According to PBEsol, In$_{2}$TaVO$_{8}$ (Amm2) (uniaxial [010] strain of +2.4%) has an average volume per atom of 14.2 A^3/atom.

According to PBE, PtNi$_{3}$ (C2/m) has a minimum distance from Ni to its nearest neighbors of 2.440 Å and a d$_{max}$ from Ni to its first coordination shell of 2.796 Å.